Simulation summary

The (0001) surface of corundum-type Ti2O3 (space group R-3c) (4.6 Å film) was studied in RPBE, where its DOS within ~0.2 eV of EF equals 0.694 states/eV per atom. Within HSE06, monoclinic MgP2TiS6 (space group C2) (remark: not the ground state) is found to have a largest local magnetic moment (spin contribution) of 1.330 μ_B. Within HSE06@PBE, cubic caesium iodide(110) (9.9 Å thick) is found to have a calculated electronic band gap of 4.15 eV. Experiment gives CsI (B2 (CsCl type), Pm-3m) a band gap of 6.4 eV (at zero pressure). Within r2SCAN, orthorhombic ordered W0.75Mo0.25Si2(010) (space group Cmmm) (3.9 Å thick) is found to have a workfunction of 4.58 eV. Within r2SCAN, a (100) film of NbWO4 (about 11 Å thick ({110} on the underlying tetragonal axes), with Se for the outermost O) is found to have a DOS within ~0.2 eV of EF of 0.508 states/eV per atom. Within LDA, tetragonal AgCu(001) (space group P4/nmm) (7.2 Å thick) is found to have a DOS within ~0.2 eV of EF of 0.299 states/eV per atom. Within r2SCAN, Janus PtSSe (remark: doubtful) is found to have a DOS within ~0.2 eV of EF of 0.118 states/eV per atom. cubic WS3 (tungsten(VI) sulfide) (space group Pm-3m) was studied in PET-OMAD-S (machine-learned potential), where its volume equals 25.0 A^3/atom. trigonal tellurium(0001) (6.0 Å thick) was studied in PBEsol+D3, where its E_vac − E_CBM equals 5.23 eV. Measurements on Te (hexagonal, P3121) find an electron affinity of 4.44 eV. A Ga_Mo center (next to 6 S) in rhombohedral ordered MoS1.5Se0.5 (space group R3m) (on 1 of 8 sublattice sites) was studied in LDA (remark: doubtful: it includes the strain energy of another functional's geometry), where its substitution energy E_sub equals 4.67 eV. hexagonal KMo3S3(0001) (space group P6_3/m) (8.8 Å thick) was studied in PET-OMAD-S (machine-learned potential), where its surface energy per unit area equals 0.93 J m⁻². tetragonal MgVPBr (space group P4/mmm) was studied in PBE, where its lattice parameter along the a axis equals 3.812 Å and its lattice constant c equals 5.264 Å. CuCrSe2 (space group R3m) was studied in LDA, where its calculated electronic band gap equals 0.00 eV. A sheet of Mo2SSe3 (space group P2/m) (2 layers) was studied in PET-OMat-S+D3(BJ) (machine-learned potential), where its cleavage energy Ecl equals 0.56 J m⁻². Within LDA, tetragonal NbSiAs(100) (space group P4/nmm) (5.2 Å thick) (remark: doubtful: it includes the strain energy of another functional's geometry) is found to have a surface energy per unit area of 2.28 J m⁻². Within PBEsol, monoclinic W2MoSi6(100) (space group C2/m) (7.9 Å thick) (remark: doubtful: it includes the strain energy of another functional's geometry) is found to have a surface energy per unit area of 2.76 J m⁻².